Calculated properties

We ran PBEsol on r2SCAN+rVV10 geometries on a vacuum-separated ZrO2 (001) slab containing 6 cation planes and constructed from the non-centrosymmetric orthorhombic structure (space group Pca2_1) (polar c axis, 1 H2O adsorbed on each surface per 27 Å² cell, surfaces labeled by the as-cut polarization) (remark: not checked against measurements) and found that its polymorph energy of the bulk from which the slab was cut, measured from the monoclinic (P21/c) bulk is 52.3 meV per cation. We ran r2SCAN+rVV10 on a vacuum-separated HfO2 (111) slab containing 3 cation planes and constructed from the non-centrosymmetric orthorhombic structure (space group Pca2_1) (polar axis along c, in-plane lattice parameters relaxed, areas refer to the as-cut cell, clean surfaces) (remark: not checked against measurements) and found that its polymorph energy of the bulk from which the slab was cut, measured from the monoclinic (P21/c) bulk is 44.8 meV per cation and its ΔE_vac (P+ surface minus P− surface) is -1.39 eV. We ran one-shot HSE06 on r2SCAN+rVV10 orbitals and geometries on a vacuum-separated Hf0.5Zr0.5O2 (001) slab containing 6 cation planes and constructed from the non-centrosymmetric orthorhombic structure (space group Pca2_1) (bare slab with optimized in-plane lattice, c as the polar axis, Hf planes alternating with Zr planes, areas and positive/negative faces defined as cut) (remark: not checked against measurements) and found that its polymorph energy of the bulk from which the slab was cut, measured from the monoclinic (P21/c) bulk is 66.7 meV per cation.